Computed values

Within r²SCAN, Ti3Se4Te2 in P-3m1 is found to have an electronic density of states near the Fermi level (within about 0.2 eV) of 0.332 states/eV per atom.
rhombohedral Fe-Pt-Ni compound FePtNi2 in R-3m, No. 166 was studied in r²SCAN, where its electronic density of states near the Fermi level (within about 0.2 eV) equals 0.972 states/eV per atom, its average Fermi velocity equals 3.524 10⁵ m/s, its spin polarisation of the electronic states near the Fermi level equals -69.18 % and its highest spin moment of any atom equals 2.989 μB.
Within PBEsol, cubic Cu-Pt compound CuPt7 in Fm-3m, No. 225 is found to have an electronic density of states near the Fermi level (within about 0.2 eV) of 1.198 states/eV per atom.
monoclinic AlGa2N4Sb in Pm, No. 6 was studied in PBEsol, where its electronic density of states near the Fermi level (within about 0.2 eV) equals 0.067 states/eV per atom.
rhombohedral bismuth telluride BiTe3 in R3m, No. 160 was studied in PBE+D3(BJ), where its electronic density of states near the Fermi level (within about 0.2 eV) equals 0.645 states/eV per atom and its average Fermi velocity equals 7.605 10⁵ m/s.
TiWN2 in R-3m (at 1.5 GPa) was studied in PBEsol, where its electronic density of states near the Fermi level (within about 0.2 eV) equals 0.506 states/eV per atom and its average Fermi velocity equals 6.314 10⁵ m/s.
Within PBE+D3, rock-salt LaTe in Fm-3m, No. 225 is found to have an electronic density of states near the Fermi level (within about 0.2 eV) of 0.701 states/eV per atom, an average Fermi velocity of 6.356 10⁵ m/s, a free-carrier plasma energy averaged over all directions of 4.892 eV and a ⟨ρλ⟩ (orientational average) of 13.94 10⁻¹⁶ Ω m².
Within rSCAN, tetragonal Co-Ni-Al compound CoNiAl2 in P4/mmm, No. 123 (external pressure of 6 GPa) is found to have an electronic density of states near the Fermi level (within about 0.2 eV) of 0.478 states/eV per atom and an average Fermi velocity of 4.242 10⁵ m/s.
rhombohedral Ru-Ir compound Ru5Ir in R32, No. 155 (under uniaxial strain of -1% in the [11-20] direction) was studied in PBEsol, where its electronic density of states near the Fermi level (within about 0.2 eV) equals 0.815 states/eV per atom, its energy difference ΔE with respect to the unstrained lattice equals 2.301 meV/atom and its uniaxial tensile stress (negative in compression) equals -5.500 GPa.
monoclinic ordered Sn0.875Si0.125 in Cm, No. 8 was studied in r²SCAN+D3(BJ), where its electronic density of states near the Fermi level (within about 0.2 eV) equals 0.042 states/eV per atom.
Within PBEsol, monoclinic S2Se2SnTi in P2/m, No. 10 (at the lattice parameters of TiPtS2Se2) is found to have an electronic density of states near the Fermi level (within about 0.2 eV) of 0.217 states/eV per atom.
Within PBE, WTiO4 in Cmmm (+3.6% shear strain between [100] and [010]) is found to have an electronic density of states near the Fermi level (within about 0.2 eV) of 0.629 states/eV per atom, an energy difference ΔE with respect to the unstrained lattice of 2.181 meV/atom and a shearing stress (τ) of 1.770 GPa.